{"compound": "amorphous In2O3 capped with amorphous HfO2", "system": "O atom (bonded to 3 In at 2.05 to 2.16 Å; 2.5 Å from the defect's centre; 2.7 Å into the amorphous In2O3 from the interface) at an O vacancy with added NH (charge +2; 1.3 Å into the amorphous In2O3 from the interface) in a stack", "method": "r²SCAN ΔSCF on HSE06 geometries", "remark": "atoms' shifts narrowly missed their lab check; one small model of the interface; includes a wider rearrangement of the stack", "O 1s binding energy shift with respect to the same atom without the defect [eV]": 0.02}
{"compound": "a 4-atom Cu cluster on Si(100)-(2×1), with one Cl on each dimer atom", "system": "lowest form found, unreacted with the surface", "method": "r²SCAN+rVV10", "remark": "this method missed its lab check; an atom lies within the surface; rests on an intact structure that is metastable against reacting with the surface", "binding energy per atom relative to isolated adatoms (positive = bound) [eV]": 0.60, "E_detach (one atom to an isolated adatom) [eV]": 0.80, "formation energy per atom relative to the bulk metal [eV]": 1.32, "E_b/n relative to isolated gas-phase atoms (positive = bound) [eV]": 2.82, "fragmentation energy, N → 2 + 2 atoms, both fragments adsorbed [eV]": 1.07}